Computed values

* alpha-GaPO4 (space group P3121): rSCAN (remark: doubtful: it includes the strain energy of another functional's geometry) formation energy -2.22 eV/atom [experiment: formation enthalpy -1413 kJ/mol (trigonal)]
* Zr₃Ta₃Ga₄ (space group #38): DFT (PBE) formation energy -0.35 eV/atom
* Mg₅S₃Se₂ (space group #119): PET-OMAD-S (machine-learned potential) formation energy -1.33 eV/atom
* W₄Te₇S (space group #8): DFT (PBE) (remark: doubtful: it includes the strain energy of another functional's geometry) formation energy -0.15 eV/atom
* Zn₃GaAlO₆ (space group #160): SevenNet-0 (machine-learned potential) formation energy -1.84 eV/atom
* ThHf2O6 (space group C2/m): MACE-MPA-0 (machine-learned potential) formation energy -3.81 eV/atom
* ZrSSe (space group P3m1): rSCAN (remark: doubtful: it includes the strain energy of another functional's geometry) formation energy -1.69 eV/atom
* YSc₂In₂N₅ (space group #44): DFT (r2SCAN) (remark: doubtful: it includes the strain energy of another functional's geometry) formation energy -1.22 eV/atom
* Cd₃GaN (space group #221): DFT (PBE) formation energy 0.50 eV/atom
* In₅P₄As (space group #44): LAK (remark: doubtful: it includes the strain energy of another functional's geometry) formation energy -0.47 eV/atom
* Cs2PbGeO4 (space group C2): DFT (r2SCAN) formation energy -1.64 eV/atom
* Bi₂TaPO₈ (space group #8): DFT (r2SCAN) (remark: doubtful: it includes the strain energy of another functional's geometry) formation energy -2.04 eV/atom
* ZnTe (space group #186): DFT (r2SCAN) formation energy -0.56 eV/atom [experiment: ZnTe (zincblende, F-43m): formation enthalpy -120.5 kJ/mol (298 K)]
* B20 MnSi: DFT (PBE) formation energy -0.48 eV/atom [experiment: formation enthalpy -58.62 kJ/mol]
* WGeSi2O8 (space group Pmmm): DFT (PBE) (remark: doubtful: it includes the strain energy of another functional's geometry) formation energy -1.95 eV/atom
* Co₅Pt₂Cu (space group #156): DFT (r2SCAN) (remark: doubtful: it includes the strain energy of another functional's geometry) formation energy 0.03 eV/atom